Relaxed structures from a DFT study of these cases:
- a 2-atom Ag cluster on W(110), with half a layer of O in threefold hollows (2×1)
- a single Ag adatom on W(110), with half a layer of O in threefold hollows (2×1)
- a 3-atom Ag cluster on W(110), with half a layer of O in threefold hollows (2×1)
- a 4-atom Ag cluster on W(110), with half a layer of O in threefold hollows (2×1)
- a 5-atom Ag cluster on W(110), with half a layer of O in threefold hollows (2×1)
- a 6-atom Ag cluster on W(110), with half a layer of O in threefold hollows (2×1)

They can include metastable forms and reference structures, such as a clean host or a free molecule. Learned potentials proposed many of the starting structures, and made any amorphous part.

A slab (AgO8W64), relaxed in r2SCAN+rVV10 with the first 32 atoms held:
73
Lattice="10.9511 0 0 -3.6504 10.3248 0 0 0 26.4" pbc="T T F"
W 0.913 1.291 2
W 3.65 1.291 2
W 6.388 1.291 2
W 9.126 1.291 2
W 0 3.872 2
W 2.738 3.872 2
W 5.476 3.872 2
W 8.213 3.872 2
W -0.913 6.453 2
W 1.825 6.453 2
W 4.563 6.453 2
W 7.301 6.453 2
W -1.825 9.034 2
W 0.913 9.034 2
W 3.65 9.034 2
W 6.388 9.034 2
W 0 0 4.235
W 2.738 0 4.235
W 5.476 0 4.235
W 8.213 0 4.235
W -0.913 2.581 4.235
W 1.825 2.581 4.235
W 4.563 2.581 4.235
W 7.301 2.581 4.235
W -1.825 5.162 4.235
W 0.913 5.162 4.235
W 3.65 5.162 4.235
W 6.388 5.162 4.235
W -2.738 7.744 4.235
W 0 7.744 4.235
W 2.738 7.744 4.235
W 5.476 7.744 4.235
W 0.904 1.299 6.498
W 3.633 1.302 6.464
W 6.377 1.3 6.5
W 9.107 1.302 6.452
W -0.014 3.875 6.485
W 2.718 3.888 6.471
W 5.457 3.886 6.503
W 8.193 3.879 6.451
W -0.922 6.461 6.496
W 1.81 6.465 6.476
W 4.554 6.464 6.503
W 7.284 6.464 6.456
W -1.832 9.04 6.501
W 0.896 9.044 6.463
W 6.373 9.048 6.458
W 3.649 9.05 6.488
W 9.937 2.667 8.649
W 5.379 0.075 8.67
W 10.853 0.086 8.661
W 1.831 2.555 8.721
W 7.314 2.554 8.712
W 4.457 2.672 8.67
W 0.903 5.125 8.726
W 6.403 5.139 8.709
W 3.555 5.233 8.705
W 9.023 5.247 8.652
W 0.008 7.723 8.725
W 5.489 7.723 8.708
W 8.116 7.827 8.662
W 2.634 7.856 8.671
W -0.899 10.302 8.719
W 4.574 10.299 8.709
O 1.331 0.904 9.86
O 6.802 0.911 9.857
O 0.401 3.455 9.872
O 5.901 3.487 9.858
O -0.541 6.062 9.868
O 5.038 6.075 9.877
O -1.408 8.658 9.864
O 4.119 8.673 9.877
Ag 2.205 6.279 10.935

A slab (AgO8W64), relaxed in RPBE with the first 32 atoms held:
73
Lattice="10.9511 0 0 -3.6504 10.3248 0 0 0 26.4" pbc="T T F"
W 0.913 1.291 2
W 3.65 1.291 2
W 6.388 1.291 2
W 9.126 1.291 2
W 0 3.872 2
W 2.738 3.872 2
W 5.476 3.872 2
W 8.213 3.872 2
W -0.913 6.453 2
W 1.825 6.453 2
W 4.563 6.453 2
W 7.301 6.453 2
W -1.825 9.034 2
W 0.913 9.034 2
W 3.65 9.034 2
W 6.388 9.034 2
W 0 0 4.235
W 2.738 0 4.235
W 5.476 0 4.235
W 8.213 0 4.235
W -0.913 2.581 4.235
W 1.825 2.581 4.235
W 4.563 2.581 4.235
W 7.301 2.581 4.235
W -1.825 5.162 4.235
W 0.913 5.162 4.235
W 3.65 5.162 4.235
W 6.388 5.162 4.235
W -2.738 7.744 4.235
W 0 7.744 4.235
W 2.738 7.744 4.235
W 5.476 7.744 4.235
W 0.903 1.299 6.545
W 3.63 1.304 6.509
W 6.375 1.299 6.548
W 9.105 1.304 6.495
W -0.014 3.875 6.533
W 2.715 3.89 6.518
W 8.191 3.88 6.493
W -0.922 6.46 6.542
W 1.809 6.467 6.524
W 7.281 6.465 6.5
W -1.833 9.04 6.547
W 0.896 9.044 6.511
W 3.647 9.048 6.537
W 6.37 9.05 6.502
W 5.454 3.886 6.551
W 4.553 6.463 6.551
W 10.848 0.092 8.743
W 9.931 2.672 8.731
W 9.015 5.25 8.732
W 8.11 7.834 8.744
W 5.373 0.082 8.755
W 1.817 2.566 8.808
W 7.302 2.564 8.796
W 4.451 2.677 8.756
W 0.892 5.138 8.822
W 6.392 5.148 8.792
W 3.551 5.241 8.8
W -0.005 7.732 8.813
W 5.479 7.734 8.79
W 2.629 7.857 8.768
W -0.911 10.314 8.804
W 4.563 10.309 8.792
O 1.325 0.911 9.986
O 6.799 0.919 9.983
O 0.388 3.459 10.003
O 5.898 3.495 9.984
O -0.562 6.064 9.994
O 5.05 6.089 10.005
O -1.414 8.666 9.988
O 4.126 8.687 10.003
Ag 2.216 6.266 11.126

A slab (AgO8W64), relaxed in PBEsol with the first 32 atoms held:
73
Lattice="10.9511 0 0 -3.6504 10.3248 0 0 0 26.4" pbc="T T F"
W 0.913 1.291 2
W 3.65 1.291 2
W 6.388 1.291 2
W 9.126 1.291 2
W 0 3.872 2
W 2.738 3.872 2
W 5.476 3.872 2
W 8.213 3.872 2
W -0.913 6.453 2
W 1.825 6.453 2
W 4.563 6.453 2
W 7.301 6.453 2
W -1.825 9.034 2
W 0.913 9.034 2
W 3.65 9.034 2
W 6.388 9.034 2
W 0 0 4.235
W 2.738 0 4.235
W 5.476 0 4.235
W 8.213 0 4.235
W -0.913 2.581 4.235
W 1.825 2.581 4.235
W 4.563 2.581 4.235
W 7.301 2.581 4.235
W -1.825 5.162 4.235
W 0.913 5.162 4.235
W 3.65 5.162 4.235
W 6.388 5.162 4.235
W -2.738 7.744 4.235
W 0 7.744 4.235
W 2.738 7.744 4.235
W 5.476 7.744 4.235
W 9.106 1.305 6.44
W 8.192 3.881 6.44
W 7.282 6.465 6.445
W 6.372 9.05 6.446
W 0.902 1.3 6.483
W 3.632 1.304 6.453
W 6.374 1.3 6.486
W -0.016 3.876 6.471
W 2.716 3.889 6.459
W 5.453 3.887 6.489
W -0.923 6.462 6.482
W 1.809 6.467 6.466
W 4.552 6.465 6.487
W -1.834 9.041 6.486
W 0.896 9.045 6.453
W 3.647 9.051 6.472
W 5.379 0.085 8.65
W 10.854 0.094 8.638
W 4.458 2.68 8.65
W 9.937 2.675 8.627
W 9.021 5.254 8.629
W 8.116 7.835 8.639
W 1.821 2.561 8.693
W 7.304 2.56 8.684
W 0.891 5.13 8.702
W 6.394 5.144 8.682
W 3.557 5.241 8.685
W -0.001 7.728 8.701
W 5.48 7.728 8.679
W 2.636 7.866 8.653
W -0.909 10.308 8.692
W 4.564 10.305 8.679
O 1.335 0.907 9.837
O 6.81 0.916 9.834
O 5.907 3.491 9.836
O -0.541 6.064 9.847
O -1.405 8.662 9.842
O 0.404 3.457 9.851
O 5.045 6.081 9.854
O 4.128 8.681 9.854
Ag 2.205 6.279 10.885

A slab (Ag2O8W64), relaxed in r2SCAN+rVV10 with the first 32 atoms held:
74
Lattice="10.9511 0 0 -3.6504 10.3248 0 0 0 26.4" pbc="T T F"
W 0.913 1.291 2
W 3.65 1.291 2
W 6.388 1.291 2
W 9.126 1.291 2
W 0 3.872 2
W 2.738 3.872 2
W 5.476 3.872 2
W 8.213 3.872 2
W -0.913 6.453 2
W 1.825 6.453 2
W 4.563 6.453 2
W 7.301 6.453 2
W -1.825 9.034 2
W 0.913 9.034 2
W 3.65 9.034 2
W 6.388 9.034 2
W 0 0 4.235
W 2.738 0 4.235
W 5.476 0 4.235
W 8.213 0 4.235
W -0.913 2.581 4.235
W 1.825 2.581 4.235
W 4.563 2.581 4.235
W 7.301 2.581 4.235
W -1.825 5.162 4.235
W 0.913 5.162 4.235
W 3.65 5.162 4.235
W 6.388 5.162 4.235
W -2.738 7.744 4.235
W 0 7.744 4.235
W 2.738 7.744 4.235
W 5.476 7.744 4.235
W 9.106 1.301 6.446
W 8.194 3.878 6.447
W 6.372 9.051 6.449
W 0.9 1.294 6.486
W 3.631 1.305 6.471
W 6.369 1.304 6.504
W -0.012 3.874 6.485
W 2.723 3.888 6.484
W 5.458 3.888 6.505
W -0.919 6.458 6.495
W 1.812 6.464 6.477
W 4.56 6.469 6.495
W 7.286 6.466 6.453
W -1.833 9.04 6.498
W 0.896 9.046 6.464
W 3.648 9.051 6.487
W 10.853 0.086 8.649
W 9.933 2.664 8.64
W 9.021 5.246 8.649
W 5.373 0.085 8.678
W 1.818 2.543 8.726
W 7.314 2.556 8.706
W 4.465 2.656 8.707
W 0.892 5.13 8.727
W 6.405 5.14 8.701
W 3.546 5.26 8.729
W 0.016 7.723 8.731
W 5.488 7.72 8.698
W 8.122 7.829 8.657
W 2.642 7.851 8.665
W -0.903 10.296 8.721
W 4.574 10.299 8.704
O 1.318 0.872 9.87
O 6.808 0.908 9.86
O 0.376 3.449 9.871
O 5.949 3.49 9.877
O -0.54 6.061 9.871
O 5.089 6.102 9.89
O -1.408 8.649 9.867
O 4.114 8.672 9.87
Ag 3.132 3.679 10.999
Ag 2.172 6.309 10.978

A slab (Ag2O8W64), relaxed in RPBE with the first 32 atoms held:
74
Lattice="10.9511 0 0 -3.6504 10.3248 0 0 0 26.4" pbc="T T F"
W 0.913 1.291 2
W 3.65 1.291 2
W 6.388 1.291 2
W 9.126 1.291 2
W 0 3.872 2
W 2.738 3.872 2
W 5.476 3.872 2
W 8.213 3.872 2
W -0.913 6.453 2
W 1.825 6.453 2
W 4.563 6.453 2
W 7.301 6.453 2
W -1.825 9.034 2
W 0.913 9.034 2
W 3.65 9.034 2
W 6.388 9.034 2
W 0 0 4.235
W 2.738 0 4.235
W 5.476 0 4.235
W 8.213 0 4.235
W -0.913 2.581 4.235
W 1.825 2.581 4.235
W 4.563 2.581 4.235
W 7.301 2.581 4.235
W -1.825 5.162 4.235
W 0.913 5.162 4.235
W 3.65 5.162 4.235
W 6.388 5.162 4.235
W -2.738 7.744 4.235
W 0 7.744 4.235
W 2.738 7.744 4.235
W 5.476 7.744 4.235
W 0.9 1.295 6.534
W 3.628 1.306 6.52
W 9.103 1.301 6.487
W -0.01 3.875 6.533
W 2.721 3.89 6.536
W 8.191 3.879 6.488
W -0.92 6.458 6.542
W 1.813 6.463 6.525
W 4.557 6.463 6.547
W 7.283 6.467 6.495
W -1.833 9.04 6.545
W 0.895 9.045 6.511
W 3.646 9.047 6.535
W 6.37 9.051 6.491
W 6.366 1.302 6.551
W 5.456 3.887 6.553
W 10.847 0.091 8.73
W 9.927 2.668 8.719
W 9.013 5.251 8.728
W 8.115 7.835 8.737
W 5.367 0.088 8.763
W 1.806 2.557 8.825
W 7.304 2.563 8.785
W 4.46 2.662 8.8
W 0.879 5.141 8.824
W 6.394 5.148 8.783
W 3.538 5.259 8.84
W 0.001 7.731 8.818
W 5.478 7.727 8.781
W 2.634 7.849 8.759
W -0.917 10.305 8.809
W 4.562 10.304 8.785
O 1.305 0.875 9.996
O 6.808 0.914 9.982
O 0.352 3.453 9.998
O 5.962 3.499 10.003
O -0.562 6.064 9.999
O 5.101 6.117 10.02
O -1.417 8.654 9.994
O 4.117 8.683 9.993
Ag 3.16 3.626 11.206
Ag 2.182 6.329 11.188

A slab (Ag2O8W64), relaxed in PBEsol with the first 32 atoms held:
74
Lattice="10.9511 0 0 -3.6504 10.3248 0 0 0 26.4" pbc="T T F"
W 0.913 1.291 2
W 3.65 1.291 2
W 6.388 1.291 2
W 9.126 1.291 2
W 0 3.872 2
W 2.738 3.872 2
W 5.476 3.872 2
W 8.213 3.872 2
W -0.913 6.453 2
W 1.825 6.453 2
W 4.563 6.453 2
W 7.301 6.453 2
W -1.825 9.034 2
W 0.913 9.034 2
W 3.65 9.034 2
W 6.388 9.034 2
W 0 0 4.235
W 2.738 0 4.235
W 5.476 0 4.235
W 8.213 0 4.235
W -0.913 2.581 4.235
W 1.825 2.581 4.235
W 4.563 2.581 4.235
W 7.301 2.581 4.235
W -1.825 5.162 4.235
W 0.913 5.162 4.235
W 3.65 5.162 4.235
W 6.388 5.162 4.235
W -2.738 7.744 4.235
W 0 7.744 4.235
W 2.738 7.744 4.235
W 5.476 7.744 4.235
W 9.104 1.302 6.434
W 8.192 3.879 6.436
W 7.285 6.468 6.442
W 6.371 9.052 6.437
W 0.899 1.294 6.472
W 3.629 1.306 6.462
W 6.365 1.305 6.49
W -0.012 3.874 6.471
W 2.722 3.889 6.474
W 5.456 3.889 6.49
W -0.92 6.458 6.482
W 1.812 6.465 6.468
W 4.558 6.469 6.479
W -1.834 9.04 6.484
W 0.896 9.047 6.456
W 3.646 9.052 6.472
W 10.853 0.093 8.626
W 9.931 2.669 8.616
W 9.018 5.253 8.626
W 8.121 7.837 8.633
W 2.645 7.862 8.649
W 5.374 0.095 8.659
W 1.806 2.546 8.705
W 7.305 2.56 8.678
W 4.468 2.663 8.688
W 0.879 5.131 8.705
W 6.395 5.143 8.673
W 3.55 5.271 8.708
W 0.008 7.725 8.709
W 5.479 7.725 8.668
W -0.912 10.299 8.695
W 4.564 10.304 8.675
O 1.319 0.871 9.848
O 6.818 0.912 9.838
O -1.406 8.649 9.844
O 4.125 8.68 9.848
O 0.369 3.447 9.852
O 5.956 3.495 9.855
O -0.544 6.061 9.851
O 5.097 6.11 9.867
Ag 3.125 3.69 10.94
Ag 2.173 6.303 10.921

A slab (Ag3O8W64), relaxed in r2SCAN+rVV10 with the first 32 atoms held:
75
Lattice="10.9511 0 0 -3.6504 10.3248 0 0 0 26.4" pbc="T T F"
W 0.913 1.291 2
W 3.65 1.291 2
W 6.388 1.291 2
W 9.126 1.291 2
W 0 3.872 2
W 2.738 3.872 2
W 5.476 3.872 2
W 8.213 3.872 2
W -0.913 6.453 2
W 1.825 6.453 2
W 4.563 6.453 2
W 7.301 6.453 2
W -1.825 9.034 2
W 0.913 9.034 2
W 3.65 9.034 2
W 6.388 9.034 2
W 0 0 4.235
W 2.738 0 4.235
W 5.476 0 4.235
W 8.213 0 4.235
W -0.913 2.581 4.235
W 1.825 2.581 4.235
W 4.563 2.581 4.235
W 7.301 2.581 4.235
W -1.825 5.162 4.235
W 0.913 5.162 4.235
W 3.65 5.162 4.235
W 6.388 5.162 4.235
W -2.738 7.744 4.235
W 0 7.744 4.235
W 2.738 7.744 4.235
W 5.476 7.744 4.235
W 9.109 1.304 6.443
W 8.194 3.881 6.442
W 7.284 6.462 6.444
W 6.373 9.05 6.445
W 0.902 1.29 6.487
W 3.632 1.304 6.472
W 6.379 1.312 6.49
W -0.01 3.873 6.486
W 2.723 3.886 6.487
W 5.458 3.889 6.506
W -0.919 6.451 6.485
W 1.812 6.467 6.487
W 4.551 6.474 6.5
W -1.831 9.038 6.494
W 0.9 9.046 6.479
W 3.646 9.051 6.495
W 10.86 0.087 8.645
W 9.937 2.665 8.64
W 9.019 5.246 8.636
W 8.114 7.83 8.644
W 5.377 0.121 8.671
W 1.82 2.537 8.726
W 4.471 2.648 8.715
W 7.313 2.557 8.696
W 0.896 5.126 8.731
W 6.405 5.137 8.697
W 3.548 5.265 8.734
W -0.013 7.708 8.733
W 5.493 7.718 8.692
W 2.645 7.835 8.725
W -0.899 10.297 8.732
W 4.577 10.301 8.695
O 1.318 0.872 9.876
O 6.861 0.925 9.873
O 0.381 3.442 9.869
O 5.946 3.492 9.878
O -0.537 6.027 9.874
O 5.088 6.097 9.891
O -1.452 8.632 9.873
O 4.171 8.681 9.883
Ag 3.127 3.674 10.993
Ag 1.253 8.909 10.97
Ag 2.188 6.292 11.051

A slab (Ag3O8W64), relaxed in r2SCAN+rVV10 with the first 32 atoms held:
75
Lattice="10.9511 0 0 -3.6504 10.3248 0 0 0 26.4" pbc="T T F"
W 0.913 1.291 2
W 3.65 1.291 2
W 6.388 1.291 2
W 9.126 1.291 2
W 0 3.872 2
W 2.738 3.872 2
W 5.476 3.872 2
W 8.213 3.872 2
W -0.913 6.453 2
W 1.825 6.453 2
W 4.563 6.453 2
W 7.301 6.453 2
W -1.825 9.034 2
W 0.913 9.034 2
W 3.65 9.034 2
W 6.388 9.034 2
W 0 0 4.235
W 2.738 0 4.235
W 5.476 0 4.235
W 8.213 0 4.235
W -0.913 2.581 4.235
W 1.825 2.581 4.235
W 4.563 2.581 4.235
W 7.301 2.581 4.235
W -1.825 5.162 4.235
W 0.913 5.162 4.235
W 3.65 5.162 4.235
W 6.388 5.162 4.235
W -2.738 7.744 4.235
W 0 7.744 4.235
W 2.738 7.744 4.235
W 5.476 7.744 4.235
W 8.195 3.884 6.449
W 7.281 6.461 6.449
W 0.904 1.297 6.5
W 3.633 1.302 6.466
W 6.387 1.31 6.485
W 9.109 1.303 6.453
W -0.013 3.875 6.489
W 2.718 3.885 6.472
W 5.459 3.884 6.501
W -0.923 6.456 6.487
W 1.809 6.467 6.481
W 4.549 6.466 6.503
W -1.834 9.042 6.498
W 0.896 9.047 6.471
W 3.64 9.049 6.501
W 6.372 9.048 6.456
W 9.023 5.244 8.644
W 5.382 0.104 8.663
W 10.859 0.085 8.663
W 1.836 2.55 8.726
W 7.309 2.556 8.704
W 4.461 2.67 8.675
W 9.94 2.67 8.651
W 0.908 5.125 8.727
W 6.397 5.139 8.707
W 3.549 5.239 8.706
W -0.025 7.71 8.713
W 5.49 7.721 8.703
W 2.635 7.844 8.705
W 8.104 7.824 8.652
W -0.891 10.301 8.735
W 4.578 10.307 8.707
O 1.328 0.904 9.869
O 6.843 0.924 9.871
O 0.409 3.455 9.87
O 5.896 3.492 9.858
O -0.528 6.046 9.867
O 5.023 6.075 9.874
O -1.456 8.64 9.866
O 4.148 8.678 9.874
Ag 2.208 6.259 11.005
Ag 1.25 8.904 10.985
Ag 1.756 7.608 13.253

A slab (Ag3O8W64), relaxed in RPBE with the first 32 atoms held:
75
Lattice="10.9511 0 0 -3.6504 10.3248 0 0 0 26.4" pbc="T T F"
W 0.913 1.291 2
W 3.65 1.291 2
W 6.388 1.291 2
W 9.126 1.291 2
W 0 3.872 2
W 2.738 3.872 2
W 5.476 3.872 2
W 8.213 3.872 2
W -0.913 6.453 2
W 1.825 6.453 2
W 4.563 6.453 2
W 7.301 6.453 2
W -1.825 9.034 2
W 0.913 9.034 2
W 3.65 9.034 2
W 6.388 9.034 2
W 0 0 4.235
W 2.738 0 4.235
W 5.476 0 4.235
W 8.213 0 4.235
W -0.913 2.581 4.235
W 1.825 2.581 4.235
W 4.563 2.581 4.235
W 7.301 2.581 4.235
W -1.825 5.162 4.235
W 0.913 5.162 4.235
W 3.65 5.162 4.235
W 6.388 5.162 4.235
W -2.738 7.744 4.235
W 0 7.744 4.235
W 2.738 7.744 4.235
W 5.476 7.744 4.235
W 0.903 1.293 6.532
W 3.631 1.304 6.52
W 6.377 1.307 6.537
W 9.108 1.305 6.481
W -0.008 3.875 6.532
W 2.722 3.887 6.537
W 8.193 3.882 6.481
W -0.918 6.453 6.531
W 1.813 6.467 6.539
W 7.281 6.464 6.484
W -1.832 9.039 6.538
W 0.899 9.046 6.528
W 3.644 9.045 6.546
W 6.37 9.051 6.485
W 5.458 3.885 6.551
W 4.548 6.468 6.552
W 10.854 0.095 8.723
W 9.932 2.672 8.717
W 9.013 5.253 8.713
W 8.106 7.837 8.72
W 5.371 0.114 8.765
W 1.812 2.555 8.82
W 7.305 2.561 8.775
W 4.467 2.653 8.804
W 0.885 5.141 8.824
W 6.395 5.143 8.777
W 3.54 5.256 8.843
W -0.024 7.723 8.827
W 5.482 7.723 8.774
W 2.636 7.832 8.832
W -0.913 10.308 8.817
W 4.568 10.306 8.777
O 1.308 0.878 9.997
O 6.867 0.933 9.996
O 0.366 3.454 9.991
O 5.962 3.499 10.002
O -0.554 6.037 9.995
O 5.102 6.109 10.018
O -1.471 8.637 9.992
O 4.183 8.693 10.011
Ag 3.178 3.587 11.206
Ag 1.257 8.938 11.173
Ag 2.223 6.268 11.262

A slab (Ag3O8W64), relaxed in PBEsol with the first 32 atoms held:
75
Lattice="10.9511 0 0 -3.6504 10.3248 0 0 0 26.4" pbc="T T F"
W 0.913 1.291 2
W 3.65 1.291 2
W 6.388 1.291 2
W 9.126 1.291 2
W 0 3.872 2
W 2.738 3.872 2
W 5.476 3.872 2
W 8.213 3.872 2
W -0.913 6.453 2
W 1.825 6.453 2
W 4.563 6.453 2
W 7.301 6.453 2
W -1.825 9.034 2
W 0.913 9.034 2
W 3.65 9.034 2
W 6.388 9.034 2
W 0 0 4.235
W 2.738 0 4.235
W 5.476 0 4.235
W 8.213 0 4.235
W -0.913 2.581 4.235
W 1.825 2.581 4.235
W 4.563 2.581 4.235
W 7.301 2.581 4.235
W -1.825 5.162 4.235
W 0.913 5.162 4.235
W 3.65 5.162 4.235
W 6.388 5.162 4.235
W -2.738 7.744 4.235
W 0 7.744 4.235
W 2.738 7.744 4.235
W 5.476 7.744 4.235
W 9.11 1.306 6.431
W 8.195 3.882 6.43
W 7.284 6.464 6.433
W 6.374 9.052 6.433
W 0.903 1.291 6.472
W 3.633 1.305 6.463
W 6.378 1.314 6.475
W -0.008 3.874 6.472
W 2.725 3.887 6.477
W 5.458 3.89 6.491
W -0.917 6.452 6.471
W 1.814 6.468 6.476
W 4.551 6.476 6.484
W -1.829 9.039 6.48
W 0.902 9.047 6.47
W 3.646 9.052 6.48
W 10.863 0.095 8.621
W 9.938 2.672 8.616
W 9.021 5.252 8.613
W 8.115 7.838 8.619
W 5.383 0.134 8.655
W 1.812 2.542 8.703
W 7.307 2.562 8.668
W 4.475 2.659 8.697
W 0.888 5.13 8.709
W 6.399 5.142 8.67
W 3.554 5.277 8.712
W -0.022 7.709 8.711
W 5.486 7.723 8.663
W 2.651 7.847 8.704
W -0.904 10.3 8.709
W 4.571 10.306 8.666
O 0.38 3.443 9.846
O -1.452 8.631 9.848
O 1.323 0.872 9.851
O 6.878 0.934 9.851
O 5.959 3.499 9.855
O -0.54 6.026 9.852
O 5.099 6.107 9.866
O 4.183 8.69 9.859
Ag 3.119 3.692 10.936
Ag 1.259 8.899 10.912
Ag 2.191 6.297 10.996

A slab (Ag3O8W64), relaxed in RPBE with the first 32 atoms held:
75
Lattice="10.9511 0 0 -3.6504 10.3248 0 0 0 26.4" pbc="T T F"
W 0.913 1.291 2
W 3.65 1.291 2
W 6.388 1.291 2
W 9.126 1.291 2
W 0 3.872 2
W 2.738 3.872 2
W 5.476 3.872 2
W 8.213 3.872 2
W -0.913 6.453 2
W 1.825 6.453 2
W 4.563 6.453 2
W 7.301 6.453 2
W -1.825 9.034 2
W 0.913 9.034 2
W 3.65 9.034 2
W 6.388 9.034 2
W 0 0 4.235
W 2.738 0 4.235
W 5.476 0 4.235
W 8.213 0 4.235
W -0.913 2.581 4.235
W 1.825 2.581 4.235
W 4.563 2.581 4.235
W 7.301 2.581 4.235
W -1.825 5.162 4.235
W 0.913 5.162 4.235
W 3.65 5.162 4.235
W 6.388 5.162 4.235
W -2.738 7.744 4.235
W 0 7.744 4.235
W 2.738 7.744 4.235
W 5.476 7.744 4.235
W 0.903 1.298 6.546
W 3.633 1.303 6.513
W 6.385 1.306 6.534
W 9.107 1.305 6.494
W -0.012 3.877 6.537
W 2.716 3.886 6.519
W 5.457 3.883 6.548
W 8.193 3.885 6.49
W -0.923 6.457 6.534
W 1.808 6.469 6.531
W 7.279 6.462 6.49
W -1.834 9.042 6.544
W 0.896 9.047 6.521
W 6.369 9.05 6.498
W 4.547 6.465 6.551
W 3.637 9.045 6.552
W 10.852 0.093 8.741
W 9.935 2.677 8.733
W 9.018 5.25 8.722
W 8.098 7.831 8.73
W 5.374 0.098 8.761
W 1.822 2.565 8.812
W 7.297 2.562 8.786
W 4.454 2.672 8.759
W 0.899 5.142 8.824
W 6.388 5.147 8.789
W 3.544 5.245 8.799
W -0.033 7.725 8.81
W 5.48 7.73 8.783
W 2.628 7.842 8.811
W -0.908 10.314 8.821
W 4.567 10.315 8.789
O 1.318 0.914 9.993
O 6.845 0.933 9.997
O 0.397 3.461 9.998
O 5.894 3.498 9.982
O -0.548 6.05 9.993
O 5.035 6.086 10
O -1.474 8.648 9.989
O 4.162 8.691 10.003
Ag 2.246 6.213 11.229
Ag 1.276 8.897 11.21
Ag 1.842 7.604 13.575

A slab (Ag3O8W64), relaxed in PBEsol with the first 32 atoms held:
75
Lattice="10.9511 0 0 -3.6504 10.3248 0 0 0 26.4" pbc="T T F"
W 0.913 1.291 2
W 3.65 1.291 2
W 6.388 1.291 2
W 9.126 1.291 2
W 0 3.872 2
W 2.738 3.872 2
W 5.476 3.872 2
W 8.213 3.872 2
W -0.913 6.453 2
W 1.825 6.453 2
W 4.563 6.453 2
W 7.301 6.453 2
W -1.825 9.034 2
W 0.913 9.034 2
W 3.65 9.034 2
W 6.388 9.034 2
W 0 0 4.235
W 2.738 0 4.235
W 5.476 0 4.235
W 8.213 0 4.235
W -0.913 2.581 4.235
W 1.825 2.581 4.235
W 4.563 2.581 4.235
W 7.301 2.581 4.235
W -1.825 5.162 4.235
W 0.913 5.162 4.235
W 3.65 5.162 4.235
W 6.388 5.162 4.235
W -2.738 7.744 4.235
W 0 7.744 4.235
W 2.738 7.744 4.235
W 5.476 7.744 4.235
W 9.108 1.305 6.44
W 8.194 3.885 6.437
W 7.28 6.463 6.437
W 6.372 9.05 6.442
W 0.903 1.297 6.485
W 3.634 1.303 6.457
W 6.386 1.311 6.47
W -0.013 3.875 6.473
W 2.717 3.886 6.461
W 5.457 3.886 6.486
W -0.924 6.456 6.471
W 1.809 6.468 6.473
W 4.546 6.468 6.49
W -1.833 9.043 6.484
W 0.897 9.048 6.462
W 3.638 9.05 6.486
W 5.385 0.113 8.648
W 10.86 0.093 8.638
W 9.941 2.678 8.627
W 9.024 5.252 8.618
W 8.103 7.833 8.627
W 1.828 2.555 8.698
W 7.3 2.562 8.674
W 4.462 2.679 8.654
W 0.899 5.13 8.704
W 6.389 5.144 8.678
W 3.552 5.246 8.69
W -0.035 7.717 8.688
W 5.481 7.727 8.675
W 2.639 7.855 8.689
W -0.899 10.307 8.711
W 4.569 10.312 8.679
O 1.331 0.907 9.845
O 6.855 0.932 9.848
O 0.414 3.456 9.848
O 5.906 3.498 9.835
O -0.529 6.049 9.84
O -1.454 8.642 9.841
O 5.034 6.081 9.85
O 4.157 8.685 9.854
Ag 1.257 8.894 10.936
Ag 2.204 6.269 10.957
Ag 1.822 7.639 13.202

A slab (Ag4O8W64), relaxed in r2SCAN+rVV10 with the first 32 atoms held:
76
Lattice="10.9511 0 0 -3.6504 10.3248 0 0 0 26.4" pbc="T T F"
W 0.913 1.291 2
W 3.65 1.291 2
W 6.388 1.291 2
W 9.126 1.291 2
W 0 3.872 2
W 2.738 3.872 2
W 5.476 3.872 2
W 8.213 3.872 2
W -0.913 6.453 2
W 1.825 6.453 2
W 4.563 6.453 2
W 7.301 6.453 2
W -1.825 9.034 2
W 0.913 9.034 2
W 3.65 9.034 2
W 6.388 9.034 2
W 0 0 4.235
W 2.738 0 4.235
W 5.476 0 4.235
W 8.213 0 4.235
W -0.913 2.581 4.235
W 1.825 2.581 4.235
W 4.563 2.581 4.235
W 7.301 2.581 4.235
W -1.825 5.162 4.235
W 0.913 5.162 4.235
W 3.65 5.162 4.235
W 6.388 5.162 4.235
W -2.738 7.744 4.235
W 0 7.744 4.235
W 2.738 7.744 4.235
W 5.476 7.744 4.235
W 9.108 1.3 6.446
W 8.195 3.882 6.444
W 7.284 6.464 6.446
W 6.371 9.049 6.447
W 0.9 1.292 6.488
W 3.633 1.305 6.475
W 6.379 1.313 6.489
W -0.011 3.873 6.487
W 2.723 3.884 6.486
W 5.462 3.887 6.503
W -0.919 6.453 6.487
W 1.812 6.464 6.483
W 4.554 6.471 6.496
W -1.833 9.041 6.495
W 0.896 9.048 6.473
W 3.638 9.049 6.5
W 9.937 2.67 8.642
W 9.025 5.244 8.64
W 8.11 7.828 8.646
W 5.377 0.11 8.672
W 10.86 0.085 8.651
W 1.822 2.538 8.733
W 7.311 2.557 8.697
W 4.466 2.655 8.714
W 0.9 5.131 8.733
W 6.401 5.139 8.698
W 3.543 5.26 8.727
W -0.018 7.713 8.72
W 5.49 7.717 8.694
W 2.643 7.842 8.699
W -0.898 10.297 8.736
W 4.579 10.306 8.703
O 1.31 0.872 9.88
O 6.849 0.919 9.874
O 0.379 3.446 9.873
O 5.949 3.496 9.878
O -0.531 6.046 9.871
O 5.072 6.1 9.887
O -1.455 8.633 9.869
O 4.142 8.674 9.869
Ag 3.135 3.664 11
Ag 1.263 8.9 10.995
Ag 2.185 6.276 11.051
Ag 1.751 7.62 13.289
